DFT results

[r2SCAN meta-GGA] Al diffusion along the (20-21)[1-210] symmetric tilt grain boundary in hcp Ru (remark: this method missed its lab check): migration barrier of the pair of substitutional Al and a vacancy on Ru sites (along [1-210]) = 1.17 eV, migration barrier of the pair of substitutional Al and a vacancy on Ru sites (along [10-1-4]) = 2.60 eV